formula & space group & system & functional & remark & electron affinity χ from a semilocal functional [eV] & E_vac − E_VBM (semilocal DFT) [eV] & expt. \\
\hline
LuGaO3 & P63cm & (11-20) surface & r2SCAN+rVV10 & - & 3.02 & 6.36 & - \\
pyrite-type MgTe2 & Pa-3 & (100) surface & r2SCAN+rVV10 & - & 3.99 & 5.31 & - \\
AlSiCN & P3m1 & (11-20) surface & r2SCAN+rVV10 & - & 1.98 & 5.83 & - \\
CoC2N4H2 & Pnnm & (101)-oriented surface & r2SCAN+rVV10 & the crystal distorts in a learned potential & 4.06 & 4.91 & - \\
LiNbO3-type SnZnO3 & - & (11-20)-oriented surface & r2SCAN+rVV10 & - & 5.79 & 7.79 & - \\
ZnMgTe2 & Pmn21 & (010)-oriented surface & r2SCAN+rVV10 & - & 3.52 & 5.84 & - \\
GaCdSbTe & R3m & (01-18)-oriented surface & r2SCAN+rVV10 & - & 4.68 & 5.00 & - \\
Hf3Sr4O10 & I4/mmm & (001)-oriented surface & r2SCAN+rVV10 & - & 0.51 & 4.81 & - \\
BeHg4Se5 & I-4 & (100)-oriented surface & r2SCAN+rVV10 & - & 5.22 & 5.34 & - \\
Na3AsS3 & P213 & (100)-oriented surface & r2SCAN+rVV10 & about 0.6 eV more on a face of like energy & 2.08 & 4.93 & - \\
InBa2O3F & P4/nmm & (001)-oriented surface & r2SCAN+rVV10 & - & 0.69 & 3.55 & - \\
Hg2Sb3Cl & C2/c & (110)-oriented surface & r2SCAN+rVV10 & - & 4.41 & 5.19 & - \\
NdRbTe4 & P4/nbm & (001)-oriented surface & r2SCAN+rVV10 & 4f levels left out & 1.09 & 1.53 & - \\
SnZn2O4 & Pbam & (010)-oriented surface & r2SCAN+rVV10 & - & 4.66 & 6.66 & SnZn2O4 (Fd-3m): electron affinity = 4.33 eV, ionisation energy = 7.94 eV \\
V3AgO8 & C2/m & (001)-oriented surface & r2SCAN+rVV10 & about 1.4 eV more on a face of like energy & 5.54 & 5.88 & - \\
BaS3 & P-421m & (101)-oriented surface & r2SCAN & about 1.3 eV more on a face of like energy & 2.85 & 4.63 & - \\
GaBiTe & Pnma & (001)-oriented surface & r2SCAN+rVV10 & - & 4.20 & 4.98 & - \\
Ge3TeS2 & P3m1 & (11-20)-oriented surface & r2SCAN+rVV10 & a learned potential puts a cut that couldn't be used 0.12 J/m² lower & 4.08 & 4.66 & - \\
α-Ge3N4 & - & (0001)-oriented surface & r2SCAN+rVV10 & about 0.3 eV less on a face of like energy & 4.13 & 6.93 & - \\
Zn2SiO4-III & Pnma & (210) surface & r2SCAN+rVV10 & - & 4.36 & 7.70 & - \\
double perovskite WNiSr2O6 & I4/m & (100)-oriented surface & r2SCAN+U+rVV10 & about 0.9 eV less on a face of like energy & 3.01 & 6.47 & - \\
LaP3O9 & C2221 & (110)-oriented surface & r2SCAN+rVV10 & - & 1.23 & 6.90 & - \\
half-Heusler SnNiHf & - & (111)-oriented surface & r2SCAN+rVV10 & from the mean of two faces 0.8 eV apart; about 0.5 eV more on a face of like energy & 3.64 & 4.15 & - \\
SnAu2Se2S & Cmc21 & (100)-oriented surface & r2SCAN+rVV10 & the crystal distorts in a learned potential & 5.01 & 5.10 & - \\
AlSmCaO4 & I4mm & (110)-oriented surface & r2SCAN+rVV10 & 4f levels left out & 2.79 & 6.54 & - \\
In2CuPSe2 & I-4m2 & (001)-oriented surface & r2SCAN+rVV10 & - & 4.68 & 4.92 & - \\
Bi2Ba3O8 & R-3m & (11-20)-oriented surface & r2SCAN & the crystal distorts in a learned potential & 4.72 & 6.74 & - \\
clinopyroxene MgCaSi2O6 & - & (110)-oriented surface & r2SCAN & - & 1.78 & 7.75 & - \\
NbPr3O4Br6 & P63/m & (10-10)-oriented surface & r2SCAN+rVV10 & 4f levels left out & 5.23 & 7.98 & - \\
chalcopyrite CuAlS2 & I-42d & (101) surface & r2SCAN+rVV10 & - & 3.36 & 5.59 & - \\
Zn3O9S2 & Cmcm & (001)-oriented surface & r2SCAN & from the mean of two faces 0.8 eV apart; about 1.7 eV more on a face of like energy & 3.04 & 7.20 & - \\
zircon-type ScAsO4 & I41/amd & (100) surface & r2SCAN & - & 3.60 & 8.38 & - \\